Calculated properties

[r²SCAN] CuMg2GaSe4 [I-4, No. 82]: density ρ = 4.30 g cm⁻³, signed distance to the hull of all other phases (positive above) = 26 meV atom⁻¹, E_coh = 3.53 eV/atom
[r²SCAN] Hf2Mn [Fd-3m, No. 227]: ΔHf = -0.06 eV/atom
[r2SCAN+rVV10] AgCdAlTe3 [Cm, No. 8]: κL along the highest-κ direction at room temperature (r2SCAN, BTE) = 2.05 W m-1 K-1
[Boltzmann equation in r2SCAN, with Hg's mass set to 112.4] CuHg2AlTe4 [I-4, No. 82], temperature: 300, mass of: Hg, mass: 112.4: off-diagonal share of the phonon thermal conductivity at room temperature from r2SCAN Boltzmann transport with one atomic species assigned a different mass = 5.38 %, r2SCAN BTE 4ph share of heat-carrying phonon scattering at room temperature with mass substitution on one element = 28.2 %, κ-weighted median phonon MFP at room temperature with mass substitution on one element (Boltzmann transport, r2SCAN meta-GGA) = 95.2 nm, lattice thermal conductivity along the a axis at room temperature from the Boltzmann transport equation in r2SCAN with the atomic mass of one element changed = 1.56 W m-1 K-1, κL along b at room temperature (r2SCAN, phonon BTE, modified mass for one element) = 1.56 W m-1 K-1, r²SCAN Boltzmann transport lattice thermal conductivity κ_lat along c at room temperature with an artificial mass for one element = 1.75 W m-1 K-1
[r²SCAN] antiperovskite Ti3InC [Pm-3m]: electrical resistivity of a square nanowire 8 nm wide at room temperature (r2SCAN, with any SOC correction) = 65.4 μΩ cm, r2SCAN Drude scattering time τ of electrons at room temperature, including any SOC correction = 13.7 fs, Ziman resistivity ρe-ph at T = 77 K (r²SCAN plus SOC correction, if any) = 5.21 μΩ cm, Drude plasma frequency from r2SCAN, SOC-corrected where applicable = 2.88 eV, d ln ρe-ph/dT at room temperature (r2SCAN, SOC-corrected where applicable) = 0.389 % per K, r2SCAN electrical resistivity anisotropy ratio (max/min, including any SOC correction) = 1.00
[r2SCAN+U] Ruddlesden-Popper Sr3Cr2O7: bulk modulus K = 149 GPa
[HSE] Ba3MoN4 [Pbca, No. 61]: mean atomic volume = 21.5 Å^3/atom
[r2SCAN+rVV10] Au2(SeO3)2(SeO4) [Cmc21]: electron effective mass for density of states calculations = 0.83 m_0, hole DOS mass = 5.06 m_0, minimum energy separation to the next conduction band for states near the CBM = 0.21 eV, electron effective mass in the lightest direction = 0.23 m_0, maximum directional electron effective mass = 2.35 m_0, energy separation between the CBM and the opposite-spin conduction band edge = 0.00 eV